Calculated properties

[transition-state theory on r2SCAN+rVV10] amorphous HfO2 with 6.7 OH per nm², Hf(NO3)4 adsorbed on a full inhibitor layer of bis(dimethylamino)dimethylsilane (bound by SiMe2(NMe2)2 + H* → SiC4H12N* + C2H7N; 1.7 per nm²), 1.19 nm² cell (remark: not checked against measurements; one patch of a glass that a learned potential made; with estimated vibrations): Arrhenius activation energy of molecular desorption (250 °C) = 0.52 eV, log10 of the prefactor of molecular desorption in s⁻¹ (250 °C) = 17.7, log10 of the rate constant of molecular desorption in s⁻¹ (150 °C) = 11.4, log10 of the rate constant of molecular desorption in s⁻¹ (250 °C) = 12.6